Computed values

orthorhombic Mg4STe3 (space group Pmm2) by r2SCAN+rVV10 => density 3.51 g/cm³, energy above competing phases 44 meV/atom, cohesive energy 3.38 eV/atom
trigonal CdGa35N36 (space group P3m1) by DFT-r2SCAN => density 6.14 g/cm³, energy above competing phases 38 meV/atom, cohesive energy 4.39 eV/atom, states at Fermi level 0.07 per eV per atom